DFT results

Task: estimate the PBEsol result for Fe3Co3Pt2 in P21/m (superlattice with a 2 + 2 repeat).
Answer: net magnetic moment μ 1.69 μ_B/atom

Task: estimate the LDA result for Cs5KAs2 in P-6m2 (remark: doubtful: it includes the strain energy of another functional's geometry).
Answer: ΔEf -0.45 eV atom⁻¹